Q: What does HSE give for O-vacancy defect near the interface of an amorphous ZrO₂ film on amorphous Al₂O₃ (0.1 angstroms inside the Al₂O₃ (amorphous) from interface 1) (remark: one site in one model; one charge is only metastable; the glass itself may hold the carrier; the defect moves or rebonds away from this site; a nearby site is lower; a lower state of another sort isn't counted; this method missed its lab check)?
A: The Fermi level above the amorphous ZrO₂ VBM at which charge states +1 and 0 have equal formation energy is 5.44 eV.